At the DD-r²SCAN level, silicon-vacancy-assisted migration of silicon-site boron in 4H-SiC (P63mc, #186) (path: the lowest for long-range travel within one plane, charge 0) (remark: a rival form or path lies close; the supercell may bias an open shell's anisotropy; not checked against measurements) shows a strain derivative of the migration barrier for biaxial strain in the (001) plane (tensile positive) of -298 meV/%, a minimum strain derivative of the migration barrier over orientations, uniaxial stress along [100] (tensile strain positive) of -257 meV/% and a (∂E_m/∂ε)_max over orientations, uniaxial stress along [100], tension positive of -49 meV/%.